* CrB-type scandium monosilicide [Cmcm], (100) facet, 4.0 Å thick layer: HSE06 hybrid DFT (remark: doubtful: it includes the strain energy of another functional's geometry) surface energy σ 1.90 J/m²